Computed values

Q: What does r2SCAN+rVV10 give for the short-circuited TiN(111)/wz-Al₀.₆₇Sc₀.₃₃N(0001)/TiN(111) heterostructure with each electrode terminated by its Ti plane (8 cation planes thick, ordered alloy with zigzag chains of the rarer cation, at +2% biaxial strain, rock-salt TiN strained to fit the film, abrupt single-domain model, at the interface that the polarization points toward) (remark: not checked against measurements)?
A: The areal density of Sc(film)–Ti(electrode) contacts is 24.3 per nm², the shortest Sc(film)–Ti(electrode) distance is 2.77 angstrom, the average Sc(film)–Ti(electrode) contact distance is 3.71 angstrom, the areal density of Al(film)–Ti(electrode) contacts is 20.9 per nm², the shortest Al(film)–Ti(electrode) distance is 2.98 angstrom and the average Al(film)–Ti(electrode) contact distance is 3.00 angstrom.